Computed values

Q: What does PBEsol+SOC give for a two-dimensional crystal of ordered WS0.5Se1.5 (remark: doubtful)?
A: The conduction band minimum below the vacuum level is 3.94 eV.